Computed values

When tetragonal Ca2Cu4GeAs3 (No. 115) is calculated with r²SCAN, the NN Cu–As separation is 2.37 Å, the NN Cu–Ge separation is 2.49 Å and the NN Ca–As separation is 3.10 Å.
When monoclinic Zr4SiSb7 (No. 6) is calculated with r²SCAN, the NN Si–Sb separation is 2.75 Å, the NN Zr–Si separation is 2.84 Å, the closest Sb–Sb contact distance is 2.91 Å and the NN Zr–Sb separation is 2.93 Å.
When orthorhombic barium ruthenium oxide Ba2RuO3 (No. 71) is calculated with r²SCAN, the NN Ru–O separation is 1.96 Å and the NN Ba–O separation is 2.68 Å.
We ran r²SCAN on tetragonal indium hafnium ruthenium oxide InHfRuO6 (No. 102) and found that its NN Ru–O separation is 1.95 Å, its NN Hf–O separation is 2.08 Å and its NN In–O separation is 2.13 Å.
When monoclinic Cd4GeS6 (cadmium thiogermanate) (No. 9) is calculated with r²SCAN, the NN Ge–S separation is 2.19 Å and the NN Cd–S separation is 2.54 Å.
When filled skutterudite GdFe4P12 is calculated with r²SCAN, the NN Fe–P separation is 2.24 Å and the NN Gd–P separation is 2.97 Å.
We ran r²SCAN on orthorhombic intermetallic SrPdIn3 (No. 62) and found that its NN Pd–In separation is 2.69 Å and its NN Sr–In separation is 3.38 Å.
When Ca3IrAg2 (Cmmm) is calculated with r²SCAN, the NN Ca–Ir separation is 2.96 Å and the NN Ca–Ag separation is 3.03 Å.
When triclinic lanthanum manganese osmium oxide La5MnOs3O16 (No. 2) is calculated with r2SCAN+U, the NN Os–O separation is 1.94 Å, the NN Mn–O separation is 2.12 Å and the NN La–O separation is 2.41 Å.
When monoclinic copper nickel bromide CuNi5Br12 (No. 12) is calculated with r2SCAN+U+rVV10, the NN Cu–Br separation is 2.45 Å and the NN Ni–Br separation is 2.52 Å.
When cubic potassium palladium plutonium oxide K4PdPu3O12 (No. 229) is calculated with r2SCAN+U, the NN Pu–O separation is 1.96 Å, the NN Pd–O separation is 2.24 Å and the NN K–O separation is 2.97 Å.
We ran r²SCAN on monoclinic CaGe3Se4 (No. 6) and found that its NN Ge–Se separation is 2.57 Å and its NN Ca–Se separation is 2.91 Å.
When cubic cesium sodium neptunium bromide Cs2NaNpBr6 (No. 225) is calculated with r2SCAN+rVV10, the NN Na–Br separation is 2.83 Å, the NN Np–Br separation is 2.86 Å and the NN Cs–Br separation is 4.03 Å.
We ran r2SCAN+U+rVV10 on tetragonal thallium manganese bromide Tl4MnBr6 (No. 128) and found that its NN Mn–Br separation is 2.63 Å and its NN Tl–Br separation is 3.23 Å.
When Cs2Al2GeSi (P4mm) is calculated with r²SCAN, the NN Al–Si separation is 2.60 Å, the NN Al–Ge separation is 2.63 Å, the NN Cs–Ge separation is 3.54 Å and the NN Cs–Si separation is 3.55 Å.
We ran r²SCAN on trigonal intermetallic Sc3PtZn2 (No. 164) and found that its NN Sc–Zn separation is 2.83 Å and its NN Sc–Pt separation is 2.85 Å.